According to r2SCAN meta-GGA, a Zn atom (bonded to 4 O; 2.91 Å from the defect) at an O vacancy (charge +2; the missing O was bonded to 2 Ga and 1 Zn; nearest metals Zn at 1.8 Å, Ga at 2.2 Å, Ga at 2.3 Å, Zn at 2.9 Å and Zn at 3.4 Å) in glassy InGaZnO4 (remark: not checked against measurements; a learned potential made the glass; without the cell's charged background, about 0.2 eV higher per unit of positive charge; with the core hole its sign may differ) has an initial-state Zn 1s core-level shift (CLS) from the mean Zn binding energy in the defect-free film of -0.30 eV and a change in the atom's initial-state Zn 1s binding energy on introducing the defect of -0.26 eV.